crystal & system & functional & remark & kinetic energy of the AlF3 along the normal (at 12.6 fs) [eV] & kinetic energy of the AlF3 along the normal (at 24.73 fs) [eV] & kinetic energy of the AlF3 along the normal (at 42.53 fs) [eV] & kinetic energy of the AlF3 along the normal (at 62.77 fs) [eV] & kinetic energy of the AlF3 along the normal (at 89.35 fs) [eV] & kinetic energy of the AlF3 along the normal (at 121.43 fs) [eV] \\
\hline
fluorinated α-Al2O3(1-102), with 8.2 terminal F and 8.2 bridging F per nm² & recoil ejection of AlF3 from the surface, kick along the outward normal to the group AlF3 as a whole with ligands that it shared with its neighbours, which has 3 Al-O and 4 F-Al bonds to the surface and whose Al lies 1.57 Å below the highest atom, 1.22 nm² cell at 0 K, one trajectory after a recoil of 9.952 eV & r2SCAN molecular dynamics & may be off, as the trajectory didn't conserve energy well & 7.61 & 4.87 & 2.89 & 1.96 & 1.20 & 0.91 \\